Crystal  Space group  Functional  Bulk modulus [GPa]
γ-Nb4N3  I4/mmm  r2SCAN  301
NaLuF4  P-3  r2SCAN  90